Calculated properties

MgCu$_5$Zn$_2$ in P4/mmm / r2SCAN / average Bader charge of Mg 1.58 e / average Bader charge of Cu -0.31 e / average Bader charge of Zn -0.01 e